{"compound": "the reaction cyclo[CH(SiCl)CHCHCHCH]* → (Cp)* + SiCl* on Si-terminated tetragonal MoSi2(112)", "method": "harmonic transition-state theory on r2SCAN+rVV10//rev-vdW-DF2", "remark": "the same calculation in rev-vdW-DF2 missed its lab check on barriers; the surface itself rearranges; a lower minimum than the products' lies just after the saddle", "300 °C reverse rate constant per site at unit coverages, log10(k/s⁻¹)": 8.0}
{"compound": "bare, unpassivated (110) NiAl", "system": "surface Al atom (bonded to 6 Ni and 3 Al, and to O of the adsorbate; 0.2 Å above the adsorbate-free surface's top heavy atom) beside intact adsorbed Ti(OMe)4, surface coverage 1.08 nm⁻²", "method": "RPBE ΔSCF on r2SCAN+rVV10 geometries", "remark": "its lab check passed, but had no case like this", "Al 2p3/2 chemical shift referenced to the substrate's own Al 2p3/2 line [eV]": 0.33}
{"compound": "α-cristobalite SiO2(101) with 4.9 Si-H per nm²", "system": "band of the Si-H stretch of SiH bonded to three O (8 modes per cell), supercell cross-section 1.6 nm²", "method": "r2SCAN+rVV10", "remark": "such values missed their lab check in r2SCAN+rVV10", "intensity-weighted mean harmonic frequency [cm⁻¹]": 2298, "Morse-estimated fundamental ν01 [cm⁻¹]": 2221, "harmonic vibrational frequency upon H-to-D isotopic substitution [cm⁻¹]": 1654}
{"compound": "O-loss channel forming Nb(OH)3⁻ in DEA to gaseous NbO(OH)3", "method": "CCSD(T)//ωB97X-D3(BJ)", "remark": "not checked against measurements; spin-contaminated", "thermochemical reaction threshold ΔE(0 K) [eV]": 7.49}
{"compound": "WF3 adsorbed on Si-terminated tetragonal WSi2(112)", "method": "r2SCAN+rVV10//rev-vdW-DF2", "remark": "the same calculation in rev-vdW-DF2 missed its lab check; some starts fell apart, so it may be short-lived", "ΔE_ads (negative for stable adsorption) [eV]": -4.08, "formation energy with W(s), HF(g) and H2(g) as reference states [eV]": -1.97}
{"compound": "isolated Ti⁰–V⁰ atom pair", "system": "interaction energy as a fraction of the bare internuclear repulsion, lowest state identified", "method": "scalar-relativistic r2SCAN", "remark": "not checked against measurements; r2SCAN's free Ti atom has a configuration that isn't the lowest in CCSD(T); r2SCAN's free V atom has a configuration that isn't the lowest in CCSD(T)", "screening function Φ(R = 1.4 Å)": 0.000692, "screening function Φ(R = 1.5 Å)": 9.97e-05, "screening function Φ(R = 1.6 Å)": -0.000236, "screening function Φ(R = 1.8 Å)": -0.000446}
{"compound": "CCHCH(O)CHC(ads) → CCHCHCHC(ads) + O(ads) on the Ir(111) surface", "method": "optB88-vdW//rev-vdW-DF2", "remark": "not checked against measurements", "reaction energy for separately adsorbed reactants and products [eV]": -0.77}
{"compound": "fluorinated hexagonal La2O3(0001), with 15.0 F per nm²", "system": "surface F atom (bonded to 4 La; 2.3 Å below the surface's top heavy atom; one of 4 alike)", "method": "r2SCAN on r2SCAN+rVV10 geometries", "remark": "one of several forms of this termination; the surface is metastable, as it has a lower form; a little less sure, as it converged slowly", "Q_Bader of F (final state, incl. core-hole charge) [e]": -0.06}
{"compound": "elementary step NH3* → NH2* + H* on F-covered Mo(110) with 10.7 preadsorbed F atoms per nm²", "system": "cell cross-section 1.12 nm^2", "method": "rev-vdW-DF2", "remark": "the layer has a lower arrangement that the search missed; the barrier may be too high, as the path starts above the reactants' lowest state", "length of the breaking N-H bond in the transition state [Å]": 1.35, "imaginary frequency of the transition state (magnitude, rigid slab) [cm⁻¹]": 1282, "net Bader charge of the adsorbate at the transition state [e]": -0.20, "ZPVE correction to the forward barrier height [eV]": -0.18}
{"compound": "one Au atom on free-standing monolayer 1H-WSe2 with O in place of one Se of the upper face", "system": "where it lands from above", "method": "r2SCAN+rVV10", "remark": "this method missed its lab check", "signed height from the midplane of the layer, positive above [Å]": 3.66}
{"compound": "amorphous Si3N4 with 4.3 NH2 and 4.3 NH per nm²", "system": "reaction Ru(PhEt)(Et-chd) → Ru(PhEt)* + Et-chd (Ru(PhEt)(Et-chd) = (1-ethyl-1,4-cyclohexadiene)(ethylbenzene)ruthenium) at a full inhibitor layer of acetylacetone (enol) (bound by Hacac + NH2* → C5H7O2* + NH3; 3.4 per nm²), 1.16 nm² cell, gas at 10 Pa", "method": "transition-state theory on rev-vdW-DF2//r2SCAN+rVV10", "remark": "not checked against measurements; crowded by its periodic images; from a constrained structure, not a true saddle; its edge-sharing tetrahedra may be unusually reactive; one patch of a glass that a learned potential made; the final products' energy is unknown; the slab has a lower form; with estimated vibrations", "log10 of the site-normalized net reaction rate in s⁻¹ at 150 °C, with competing channels neglected": -59.2, "log10 of the site-normalized net reaction rate in s⁻¹ at 250 °C, with competing channels neglected": -47.7, "log10 of the site-normalized net reaction rate in s⁻¹ at 350 °C, with competing channels neglected": -39.9}
{"compound": "diamond cubic Si", "space_group": "#227", "system": "potassium interstitial (K_i), defect charge of +1", "method": "r2SCAN + T-matrix", "remark": "not checked against measurements", "phonon-scattering resonance frequency f_res [THz]": 7.4}
{"compound": "surface decomposition of Al(CH3)BrCl* to Al(CH3)Br* + Cl* on the Al termination of Al3Ta(110)", "method": "r2SCAN+rVV10//rev-vdW-DF2", "remark": "this method puts whole depositions too far uphill", "reaction energy for separately adsorbed reactants and products [eV]": 0.52}
{"compound": "O-O bond scission in adsorbed O2 to give 2 O* on Rh(111) precovered by 6.0 Cl nm⁻²", "system": "cell cross-section 1.01 nm^2", "method": "harmonic transition-state theory on RPBE//rev-vdW-DF2", "log10 of the rate constant of the forward reaction in s⁻¹ at 200 °C": 9.3, "log10 of the rate constant of the forward reaction in s⁻¹ at 300 °C": 10.0, "log10 of the rate constant of the forward reaction in s⁻¹ at 400 °C": 10.4, "300 °C reverse rate constant per site at unit coverages, log10(k/s⁻¹)": -6.2}
{"compound": "Al at the Σ5 (210)[001] symmetric tilt grain boundary in fcc Cu", "system": "substitutional at Cu site, 3.5 solute atoms/nm²", "method": "LAK + Landauer transport", "remark": "the same calculation in r2SCAN missed its lab check on pure metals' clean boundaries; may not be converged", "ΔγGB (specific resistance change from the clean GB) [fΩ m²]": 0.029, "resistance-area product [fΩ m²]": 0.174, "average probability of electron reflection [%]": 16.7, "ballistic Landauer conductance per unit area [×10¹⁵ S/m²]": 0.9610}
{"compound": "a-In–Ga–Zn–O with cation ratio In:Ga:Zn = 2:2:1", "system": "O atom (of a hydroxyl; neighbours Zn at 1.92 Å (which has 4 O), In at 2.06 Å (5 O); H at 0.991 Å; 0.99 Å from the defect) at interstitial H (charge -1; as a hydroxyl; nearest metals Zn at 2.4 Å, Ga at 2.5 Å, In at 2.5 Å, In at 3.0 Å and Ga at 3.2 Å)", "method": "LAK ΔSCF on r2SCAN geometries", "remark": "a learned potential made the glass; it may ionize in a larger cell; metals trap two of the electrons, and in HSE06 such forms are almost never as stable as charge +1; without the cell's charged background, about 0.2 eV higher per unit of positive charge", "O 1s chemical shift in binding energy, referenced to the average of all O sites in the defect-free film [eV]": 0.96}
{"compound": "an O vacancy near the interface of amorphous HfO2 on amorphous In3GaZn2O8", "system": "6.0 Å into the amorphous HfO2 from interface 2, total charge +2, reaction: H in the O vacancy + H on a nearby anion → the vacancy + H2", "method": "r2SCAN + harmonic transition-state theory", "remark": "one path at one site in one model; only H's modes are counted; no tunnelling; not checked against measurements", "ratio of forward rate constants for H and D, kf(H)/kf(D), at 125 °C": 3.7, "ratio of forward rate constants for H and D, kf(H)/kf(D), at 400 °C": 2.3, "reverse H/D kinetic isotope effect at 125 °C": 2.3, "reverse H/D kinetic isotope effect at 400 °C": 2.1}
{"compound": "otherwise clean silicon (001)-(2×1) surface whose top atomic layer is germanium", "system": "reaction SiCl2* → SiCl* + Cl* (decomposition of an adsorbed fragment; the group's Cl moves to a surface Ge atom that is bonded to its site) bridging neighbouring atoms of two dimers in one row (Ge and Ge), periodic surface cell, 2.36 nm²", "method": "r2SCAN+rVV10", "remark": "the reference surface relaxed to a lower form", "new Cl-Ge bond length in the product [Å]": 2.19}
{"compound": "Si vacancy near the interface of SiO2 on Si(001) under 1.5% biaxial tension", "system": "2.1 Å into the Si from interface 1, at a site bonded to 4 Si", "method": "HISS", "remark": "one site in one model; the defect moves or rebonds away from this site; includes a wider rearrangement of the stack; the same calculation in HSE06 missed its lab check", "energy of the +2/0 charge transition level above the valence-band maximum of silicon [eV]": 0.33}
{"compound": "the gas-phase dissociative electron attachment e⁻ + Ru(MeCp)2 → Ru(MeCp) + MeCp⁻", "method": "B2GP-PLYP-D3(BJ)//ωB97X-D3(BJ)", "remark": "not checked against measurements", "thermochemical reaction threshold ΔE(0 K) [eV]": 4.64}
{"compound": "a-GaZnO (Ga:Zn = 1:1)", "system": "Zn atom (bonded to 5 O; 2.84 Å from the defect) at interstitial H (charge +1; as a hydroxyl; nearest metals Ga at 2.3 Å, Zn at 2.3 Å, Ga at 2.4 Å, Ga at 2.6 Å and Zn at 2.8 Å)", "method": "DFT-r2SCAN", "remark": "not checked against measurements; a learned potential made the glass; without the cell's charged background, about 0.2 eV higher per unit of positive charge; with the core hole its sign may differ", "Zn 1s BE shift (initial state only) vs. mean Zn BE of the defect-free film [eV]": -0.43, "initial-state Zn 1s core-level binding energy shift relative to the same atom in the defect-free structure [eV]": 0.17}
{"compound": "gas-phase reaction ReBr6 → ReBr5 + Br", "method": "ωB97M(2)//PBE0-D3(BJ)", "remark": "spin-orbit coupling is treated only roughly", "enthalpy of bond dissociation at 298 K [kJ mol⁻¹]": 61.5}
{"compound": "anatase TiO2", "space_group": "I41/amd", "system": "Cl on O's site", "method": "DFT-r2SCAN", "Bader charge on Cl for defect charge state q = +1 [e]": -0.61}
{"compound": "the reaction Rh(C2H4)2(Cp)* → Rh(cyclo[CCHCHCHCH])(C2H4)2* + H* on Si-terminated MnP-type RhSi(011) (axes b < a < c)", "method": "rev-vdW-DF2", "remark": "this method puts whole depositions too far uphill", "reaction energy for separately adsorbed reactants and products [eV]": -1.05}